[r2SCAN+rVV10] fluorinated bixbyite-phase In₂O₃(111), surface F density 10.1 nm⁻², etch step *InF3 + *O + HF(g) + H2O(g) → *InF3-F + *O-H + H2O(g) (HF splitting its H-F bond over InF3 and O, with H2O as the proton's relay), at a site with one In that starts bonded to O at 2.09, O at 2.17, O at 2.29, F at 2.11, F at 2.16 and F at 2.24 Å, 1.78 nm² cell (remark: a surface atom is also pulled from its site; the surface has many forms, and lower ones may exist): Δμ per cell along the outward normal (final minus initial surface, any gaseous product removed) = 0.08 e Å
[r2SCAN+rVV10] OH-terminated α-quartz SiO₂(0001) (geminal silanols, 9.7 OH/nm²), etch step (*O)SiF3 + CH2F2(g) → *OCH2F + SiF4(g) (CH2F2 breaking the last Si-O back bond; once the site has reacted with 1 HF), 1.44 nm² supercell: Δμ per cell along the outward normal (final minus initial surface, any gaseous product removed) = 0.16 e Å
[r2SCAN+rVV10] β-Si₃N₄(101̄0) with NH₂ and NH coverages of 4.5 and 4.5 nm⁻², etch step (*N)SiF3 + HF(g) + HF(g) → *NH + HF(g) + SiF4(g) (HF breaking the last Si-N back bond, with a second HF as the proton's relay; once the site has reacted with 2 HF; the site also has a dative bond to *NH2), 1.32 nm² supercell: Δμ per cell along the outward normal (final minus initial surface, any gaseous product removed) = 0.28 e Å
[r2SCAN+rVV10] OH-covered a-InGaZnO₄ with 6.9 OH sites per nm², reaction O-H* + ZrCp(NMe2)3 → O-Zr(C5H5)(NMe2)2* + HNMe2 (first ligand exchange), 1.16 nm² surface cell (remark: one patch of a glass that a learned potential made): reaction-induced change in the cell's outward surface dipole, with any gaseous byproduct removed, relative to the surface before the step = 0.41 e Å